- Ca2Ni2Zn (Immm), (100) surface, 8.2 Å film: r2SCAN-L (remark: doubtful: it includes the strain energy of another functional's geometry) surface energy γ 0.96 J/m2
- rhombohedral RuScSr2O6 (No. 148), F substitutional on O, 1 out of 18: PBEsol (remark: not the ground state) largest single-site spin moment (m_max) 1.489 Bohr magnetons